DFT results

TiPdNiAl in F-43m, (1 1 0) slab, 8.5 Å film by HSE06 hybrid DFT -> DOS within ~0.2 eV of E_F 0.441 states/eV per atom
MgVRu2 in P4/mmm by r2SCAN+rVV10 -> DOS within ~0.2 eV of E_F 0.652 states/eV per atom, ⟨v_F⟩ 3.975 10⁵ m/s
Pd3PtGe2 in C2/c, (001) surface, 7.6 Å film by HSE06 hybrid DFT -> DOS within ~0.2 eV of E_F 0.294 states/eV per atom
TiCu8 in I4/mmm, (1 0 0) slab, 7.7 Å film by r2SCAN+D3(BJ)-ATM -> DOS within ~0.2 eV of E_F 0.570 states/eV per atom
TiRh2Al3 in P4/mmm, (1 1 0) slab, 4.2 Å film by SOGGA -> DOS within ~0.2 eV of E_F 0.803 states/eV per atom
LuCuAs2 in P4/nmm by HSE03 -> DOS within ~0.2 eV of E_F 0.161 states/eV per atom
RhCo4Ga5 in P4/mmm, (1 1 0) slab, 4.1 Å film by r2SCAN meta-GGA -> DOS within ~0.2 eV of E_F 0.429 states/eV per atom, spin polarisation near the Fermi level -2.76 %, maximum spin magnetic moment on a single atom 1.667 Bohr magnetons
orthorhombic RuB2, (1 0 0) slab, 5.7 Å film by GAM -> DOS within ~0.2 eV of E_F 0.363 states/eV per atom
K2IrBr6 in Fm-3m by r2SCAN+SOC -> DOS within ~0.2 eV of E_F 0.507 states/eV per atom
Sc6Sb3AsSe2 in C2/m, (0 1 0) slab, 11.8 Å film by DFT (PBEsol) -> DOS within ~0.2 eV of E_F 0.495 states/eV per atom
Sc2SnO2 in I4/mmm, (1 0 0) slab, 3.6 Å film by DFT (PBEsol) -> DOS within ~0.2 eV of E_F 0.785 states/eV per atom
CoPt2Al4 in R-3m by vdW-DF3-opt1 -> DOS within ~0.2 eV of E_F 0.185 states/eV per atom
VNi, slab model of the (110) surface, about 9 Å thick ({100} on the underlying cubic axes), with Pd for the outermost Ni by DFT (PBEsol) -> DOS within ~0.2 eV of E_F 1.353 states/eV per atom
TaNb3Mo in P-1 by HISS+SOC -> DOS within ~0.2 eV of E_F 0.884 states/eV per atom
CaZn2GaAl in I-4m2, (1 0 0) slab, 6.1 Å film by DFT (PBEsol) -> DOS within ~0.2 eV of E_F 0.562 states/eV per atom
Ti6GaC in R-3 by DFT (PBEsol) -> DOS within ~0.2 eV of E_F 1.026 states/eV per atom, Voigt–Reuss–Hill shear modulus 56.82 GPa, polycrystalline Young's modulus (Hill) 148.4 GPa, second-order elastic constant C11 199.5 GPa, second-order elastic constant C12 80.21 GPa, second-order elastic constant C13 88.33 GPa